## SiMe3(NMe2) adsorbed on aminated monoclinic HfO2(001), with 3.8 bridging NH2 and 3.8 bridging OH per nm², coverage 0.95 per nm², intact
rev-vdW-DF2//r2SCAN+rVV10 results
remark: not checked against measurements; the surface is metastable, as it has a lower form
adsorption energy, negative when adsorption is favourable: -0.60 eV

## W(NtBu)2(NMe2)2 adsorbed on α-cristobalite SiO2(101) with 4.9 single silanols per nm², adsorbed without dissociation, 0.61/nm²
rev-vdW-DF2//r2SCAN+rVV10 results
remark: the same calculation in r2SCAN+rVV10 missed its lab check
adsorption energy, negative when adsorption is favourable: -0.95 eV

## HfCl4 adsorbed on AlN(0001), with three F for every four top Al atoms, coverage 1.00 per nm², intact
HSE06-D3//r2SCAN+rVV10 results
remark: not checked against measurements; the slab has an unscreened polarization field; a bond of the surface opens
adsorption energy, negative when adsorption is favourable: -3.60 eV

## SiH2F2 adsorbed on Si-terminated C49-TiSi2(021) (axes a < c < b)
RPBE//rev-vdW-DF2 results
remark: the same calculation in rev-vdW-DF2 missed its lab check; some starts fell apart, so it may be short-lived
surface binding energy of the adsorbate, Eb (negative if bound): 0.33 eV
formation energy relative to HF(g), SiH4(g) and H2(g): -1.89 eV

## TMGa precursor adsorbed on a bare (100)-oriented TiN substrate, adsorbed without dissociation, 0.86/nm²
r2SCAN+rVV10 results
remark: this method missed its lab check
adsorption energy, negative when adsorption is favourable: -1.57 eV

## CH3CHNCH3* on Al-terminated RuAl(100)
RPBE//rev-vdW-DF2 results
remark: the same calculation in rev-vdW-DF2 missed its lab check
surface binding energy of the adsorbate, Eb (negative if bound): -0.52 eV
formation energy relative to CH4(g), NH3(g) and H2(g): 3.29 eV

## MoCl4 adsorbed on Mo(110) with an Cl precoverage of 8.0 nm⁻², lateral cell area: 1.12 nm²
rev-vdW-DF2 results
remark: this method missed its lab check on clean surfaces; the layer rearranges into a higher form than its reference, and a lower one may exist; an adsorbed state may be short-lived
surface binding energy of the adsorbate, Eb (negative if bound): -0.78 eV

## Al(C2H5)3(ads) on CoAl(110) with Al/Co termination
RPBE//rev-vdW-DF2 results
remark: the same calculation in rev-vdW-DF2 missed its lab check; some starts fell apart, so it may be short-lived
surface binding energy of the adsorbate, Eb (negative if bound): -0.24 eV
E_form (ref. Al(s), CH4(g), H2(g)): 4.72 eV

## CF4 adsorbed on clean Si(100)-(2×2), primitive cell, buckled dimers, adsorbed without dissociation, 0.85/nm²
r2SCAN+rVV10 results
remark: this method missed its lab check
adsorption energy, negative when adsorption is favourable: -0.21 eV

## GeEt4 adsorbed on hydroxylated α-Al2O3(0001), with 15.3 bridging OH per nm², adsorbed without dissociation, 0.73/nm²
HSE06-D3//r2SCAN+rVV10 results
remark: not checked against measurements
adsorption energy, negative when adsorption is favourable: -0.83 eV

## CHCCHCO* on Rh(111)
r2SCAN+rVV10//rev-vdW-DF2 results
remark: the same calculation in rev-vdW-DF2 missed its lab check; the slab's lower magnetic state isn't used
surface binding energy of the adsorbate, Eb (negative if bound): -4.63 eV
formation energy relative to CH4(g), H2O(g) and H2(g): 4.87 eV

## WF6* on W(110)
optB88-vdW//rev-vdW-DF2 results
remark: the same calculation in rev-vdW-DF2 missed its lab check; an adsorbed state has a lower form, perhaps behind a barrier; some starts fell apart, so it may be short-lived
surface binding energy of the adsorbate, Eb (negative if bound): -1.32 eV
E_form (ref. W(s), HF(g), H2(g)): -4.55 eV